DFT results

* otherwise clean 2×2-reconstructed InP(111)A, reaction AsH3(g) + CH3* → AsH2* + CH4(g) (exchange with a surface group; the molecule's H atom bonds to the surface group's C atom, and the rest of the molecule stays on the surface) at a surface In atom, neighbouring P site occupied by H, cell area 1.80 nm²: RPBE//r²SCAN+rVV10 (remark: not checked against measurements) Ea from the adsorbed state 0.94 eV, transition-state energy relative to the separated reactants 0.94 eV, energy barrier of the reverse surface reaction, from adsorbed products 1.92 eV
* Si_2Ge≡Ge• dangling bond with added O, near the SiO2/relaxed Si0.5Ge0.5(001) interface, 0.9 Å from interface 1 on the Si0.5Ge0.5 side: TASK (remark: one site in one model; shallow levels aren't counted; a lower structure may be missing; the passivant also bonds to other atoms; its rebonding leaves an atom further out short of a bond) q(EF = E_VBM), Si0.5Ge0.5 0.00 e, stable charge state at the CBM of Si0.5Ge0.5 -1 e
* In-Ga-O in the amorphous phase (In:Ga at. ratio 1:2), Ga atom (bonded to 5 O at 1.89 to 2.05 Å), non-defective cell, melt-quench realization 5: LAK on r²SCAN geometries (remark: such values missed their lab check; a learned potential made the glass; the sign means little, as η is near 1) quadrupole interaction constant C_Q of the ⁷¹Ga nucleus -18.9 MHz
* amorphous Al2O3 between Mo(110) electrodes with 6.2 more O per nm², Y on Al's site (2.4 Å into the amorphous Al2O3 from the electrode's outer plane; nearest its centre are Y at 0.0 Å, O at 2.1 Å and O at 2.1 Å) in a stack: PBEsol on r²SCAN geometries (remark: atoms' shifts narrowly missed their lab check; one small model of the interface; the stack has a lower, rebuilt form) initial-state O 1s BE shift due to the defect for the atom with the lower of 2 distinct values 2.1 Å from its center -0.22 eV, defect-induced initial-state O 1s binding-energy shift for one atom 2.1 Å from the defect center (higher-valued of 2 site types at that distance) -0.10 eV, initial-state O 1s BE shift due to the defect for the atom with the lower of 2 distinct values 2.2 Å from its center -0.26 eV, defect-induced initial-state O 1s binding-energy shift for one atom 2.2 Å from the defect center (higher-valued of 2 site types at that distance) 0.00 eV, defect-induced O 1s core-level binding-energy shift without final-state effects, for an individual atom 2.4 Å from the defect centre 0.01 eV, defect-induced Mo 3d core-level binding-energy shift without final-state effects, for an individual atom 3.0 Å from the defect centre -0.12 eV
* 4H-SiC (P63mc), Al on Si's site next to C on Si's site, 4H polytype, charge 0, spin 1/2, on the quasi-cubic site of Si and the quasi-cubic site of Si, about C1 symmetry, nucleus: C with 4 C at 1.59 to 1.68 Å, part of the defect, 1.59 Å from the atom with the most spin: r²SCAN on HSE06 geometries (remark: in a test radical the isotropic part was over 25% off the all-electron value) ¹³C Fermi contact term a -14.5 MHz, dipolar ¹³C hyperfine coupling constant T (A∥ = a_iso + 2T) 1.07 MHz
* uncovered (0001) face of ruthenium, band of the antisymmetric C-H stretch of CH2 bonded to C and three Ru (one mode per cell) at the reacting site before the step ZnEt* → Zn* + Et* (earlier: ZnEt2 dissociates at its bond to Et), cell area 1.0 nm²: r²SCAN+rVV10 (remark: not checked against measurements) out-of-plane IR intensity per cell 0.3 km/mol
* bare CoSi2(111), ending in a Si-Co-Si trilayer, Ti atom (bonded to 4 I, and to Co and 3 Si of the surface) of intact adsorbed TiI4, coverage 0.91 per nm²: r²SCAN+rVV10 (remark: partly dissociated, with a bond stretched by over 18%; at best metastable, as a reacted form is lower) distance from Ti to its nearest bonded I neighbour 2.60 Å, longest Ti-I bond distance 3.11 Å, d(Ti–Co_surf) 2.39 Å, shortest Ti–Si bond length to the surface 2.81 Å, longest Ti–Si bond length to the surface 3.05 Å, vertical position with respect to the top non-H surface atom prior to adsorption 1.9 Å
* reaction Mo(cyclo[CCHCHCHCH])(Cp)* → Mo(Cp)* + cyclo[CCHCHCHCH]* on Mo/Si-terminated tetragonal MoSi2(110): rev-vdW-DF2 (remark: this method missed its lab check; an adsorbate's ring lies on the surface, and has nearly left its metal; the saddle has no imaginary mode on a rigid slab) reaction barrier measured from the adsorbed reactant 0.82 eV
* calcium- and hafnium-codoped wurtzite AlN, with 16.7% and 16.7% of cation sites occupied, respectively, (0001) epitaxial film, biaxial strain of -3%, alloy modelled by one Al32Ca8Hf8N48 SQS, spatially uniform P reversal passing through hexagonal BN-like layers: LDA (remark: not checked against measurements) energy difference between the reversed and initial states at fixed dopant positions -14.9 meV per formula unit, spontaneous polarization Ps (half the switched charge along c) 130.6 μC/cm2
* elementary step CH3CH2OH* → CH3CH2O* + H* on PF3-covered Rh(111) with 3.0 preadsorbed PF3 per nm², surface cell area 1.01 nm²: harmonic transition-state theory on optB88-vdW//rev-vdW-DF2 (remark: the same calculation in rev-vdW-DF2 missed its lab check on clean surfaces' barriers; any barrier to entering the layer is left out) common logarithm of the reaction probability per surface collision from the gas phase at 300 °C, layer blocking not included -1.5
* cubic yttrium oxide, hydrogen at an interstitial site complexed with germanium incorporated on the yttrium sublattice, charge +1, spin 1/2, on the Y site with 6 O at a mean 2.28 Å, about C1 symmetry, nucleus: O with 1 Ge at 1.82 Å and 3 Y at 2.32 to 2.47 Å, 1.82 Å from the atom with the most spin: HSE06 (remark: this charge is never the stable one) principal component of A(¹⁷O) with the smallest absolute value -27.6 MHz, intermediate-magnitude principal value of the ¹⁷O hyperfine tensor -27.8 MHz, ¹⁷O A-tensor eigenvalue of largest magnitude -69.5 MHz, core-polarization contribution to the ¹⁷O isotropic hyperfine coupling constant 10.8 MHz
* amorphous phase of In-Ga-Zn-O with 1:3:6 cation stoichiometry, O atom (of a hydroxyl; neighbours Ga at 1.89 Å (which has 4 O), Zn at 2.14 Å (5 O), In at 2.27 Å (5 O); H at 1.005 and 2.28 Å; 1.0 Å from the defect) at two interstitial H from a split H2 (charge 0; as one H on metal and a hydroxyl; the metals nearest to either H are Zn at 1.7 Å, Zn at 1.8 Å, Ga at 2.3 Å, Zn at 2.5 Å and In at 2.7 Å): r2SCAN (remark: such values missed their lab check; a learned potential made the glass; the sign means little, as η is near 1) nuclear quadrupole coupling constant C_Q of ¹⁷O 3.90 MHz, asymmetry parameter η of the electric field gradient tensor 0.90
* amorphous SiO2 surface with OH at an areal density of 4.1 nm⁻², N atom (in a molecule with no bond to the surface; bonded to 2 H and C; accepting an H bond from O, donating an H bond to O) of intact adsorbed MeNH2, θ = 0.69 nm⁻²: HSE06 ΔSCF on r²SCAN+rVV10 geometries (remark: not checked against measurements; one small patch, and a learned potential made the glass; the surface is metastable, as it has a lower form) core-level N 1s binding-energy shift (relative to N bonded to 2 H and C in gaseous MeNH2) 0.36 eV
* second transition state for breaking the Si-O bond between Si(CH3)(OH)2 and OSiH3 by OH⁻ ion in water, in a cluster model of a low-k organosilicate, 4 further explicit waters, etchant at 1 mol/L, associative path; at this point: Si-O breaks: B3LYP-D4/C-PCM Si-O bond distance (bond to the leaving group) 2.297 Å, magnitude of the imaginary frequency ν‡ 174 cm⁻¹
* zircon-type hafnium silicate, oxygen vacancy complexed with silicon on the hafnium site, charge -1, spin 1/2, about C1 symmetry, nucleus: Si with 3 O at 1.74 to 1.76 Å, part of the defect and with the most spin: PBEsol on HSE06 geometries local spin population from Voronoi analysis 0.582 electrons
* gaseous MgCp(SiMe3), name: (cyclopentadienyl)(trimethylsilyl)magnesium: PBE0-D3(BJ)//ωB97X-D3(BJ) (remark: not checked against measurements; the ion is at best metastable) EA_adiab 0.08 eV, vertical detachment energy of the anion 0.59 eV
* an O vacancy near the interface of SiO2 on Si0.75Ge0.25(001) strained to Si, 0.4 Å into the amorphous SiO2 from interface 1: TASK (remark: one site in one model; one charge is only metastable; the same calculation in HSE06 missed its lab check) thermodynamic charge transition level ε(+2/+1) referenced to the Si0.75Ge0.25 valence band maximum -0.22 eV, thermodynamic charge transition level ε(+2/0) referenced to the Si0.75Ge0.25 valence band maximum -1.77 eV, thermodynamic charge transition level ε(+1/0) referenced to the Si0.75Ge0.25 valence band maximum -3.32 eV
* interstitial H near the interface of pseudomorphic In0.5Ga0.5P on GaAs(001), 0.4 Å into the GaAs from interface 1, bonded to 1 P at charge +1, bonded to 1 Ga at charge -1, Fermi level at the VBM of GaAs, against H2 molecules: HSE06 (remark: one site in one model; not checked against measurements) E_f (q = +1) 0.61 eV, E_f (q = 0) 1.80 eV
* lone H2S molecule on free-standing 2D h-BN with an 16-atom vacancy of four rings in a pyrene arrangement, the pore rim of 10 atoms each carrying one H, physisorption well, upper side, with the relaxed defect's faces distinguishable and one taken as upper: r²SCAN+rVV10 height of its centre of mass above the sheet's mid-plane 0.22 Å, lateral distance of the center of mass from the defect center 0.80 Å, acute angle between the line from the molecule's S to the mean of its H and the sheet's normal 57 degrees, molecular Bader charge 0.03 e, smallest molecule–sheet H···H distance 2.70 Å, shortest S(molecule)–H(sheet) distance 2.86 Å
* Zn-O bond-breaking reaction between HCl and Zn(OH)(H2O)2-OSn(OH)3 in water (model cluster for oxides of In, Ga, Zn or Sn, including IGZO and ITO), 3 additional explicit water molecules, 1 M preassociated etchant, incoming ligand binds to the metal first: r²SCAN-D4/SMD//B3LYP-D4 (remark: this method missed its lab check; includes the metal's uptake of water; the metal may hold too few waters; forms with a further bridge, which can be much lower, were left out) ΔG of the reactant complex vs. separated reactants (25 °C) -135.8 kJ mol⁻¹, activation free energy from the separated reactants to the first transition state (Zn–Cl bond formation) at 25 °C -128.8 kJ mol⁻¹, relative free energy of the pre-cleavage intermediate carrying a new non-aqua ligand on the metal (25 °C, sum of isolated reactants set to zero) -158.4 kJ mol⁻¹, Gibbs free energy of TS2 (Zn–O bond cleavage) relative to the separated reactants at 25 °C -127.5 kJ mol⁻¹, Gibbs free energy of the product complex relative to the separated reactants at 25 °C -157.8 kJ mol⁻¹
* IGZO (P2/m), zinc vacancy complexed with nitrogen incorporated on the oxygen sublattice, ordered cation arrangement, at the O site with 2 Ga and 2 Zn nearest neighbours, mean distance 1.99 Å, net magnetization 1 μB in charge state +2 and 2 μB in charge state +1, metastable structure in charge state +2: HISS (remark: the same atoms are lower as another defect; such values missed their lab check) Franck–Condon shift dFC in charge state +2, from the geometry of charge state +1 1.90 eV, HR factor, q = +2, starting at the q = +1 geometry 80, effective phonon energy ħΩ in charge state +2, along the +2/+1 configuration coordinate 21 meV, Franck–Condon shift dFC in charge state +1, from the geometry of charge state +2 2.04 eV, HR factor, q = +1, starting at the q = +2 geometry 71, effective phonon energy ħΩ in charge state +1, along the +2/+1 configuration coordinate 26 meV
* otherwise passivated Si(001)-(2×1):H surface, reaction Ga(CH3)2* + H* → GaCH3* + CH4(g) (elimination from an adsorbed fragment; the group's CH3 leaves with the other site's H, and its Ga atom bonds to that site) at neighbouring atoms of two dimers in one row (Si-Ga(CH3)2 and Si-H), 2.36 nm² supercell: transition-state theory on RPBE//r²SCAN+rVV10 (remark: not checked against measurements) log₁₀(k/s⁻¹) for barrier crossing at 400 °C -2.2, log₁₀(k/s⁻¹) for barrier crossing at 600 °C 1.1, log₁₀(k/s⁻¹) for barrier crossing at 800 °C 3.2, log₁₀(k/s⁻¹) for barrier crossing at 1000 °C 4.6
* hydroxylated h-La2O3(0001) with 10.0 OH nm⁻², surface O atom (bonded to H and 2 La, and to Ti of the adsorbate; level with the adsorbate-free surface's top heavy atom; one of 2 alike) beside the adsorbed product of the step O-H* + TiCl4 → O-TiCl3* + HCl, θ = 0.83 nm⁻²: PBEsol ΔSCF on r²SCAN+rVV10 geometries (remark: its lab check passed, but had no case like this; one of several forms of this termination; the surface is metastable, as it has a lower form; the product may have lower forms; a little less sure, as it converged slowly) binding energy Eb of the oxygen 1s level with respect to the vacuum level of the surface without adsorbates (calibrated to one measured line) 534.71 eV
* CO2(ads) on Ti5Si3(0001) with Si/Ti termination: detailed balance with unit sticking on RPBE//rev-vdW-DF2 (remark: the same calculation in rev-vdW-DF2 missed its lab check on binding energies; the program warned about an electronic state) base-10 logarithm of the desorption rate constant in s⁻¹ at 200 °C 1.1, base-10 logarithm of the desorption rate constant in s⁻¹ at 300 °C 3.7, base-10 logarithm of the desorption rate constant in s⁻¹ at 400 °C 5.6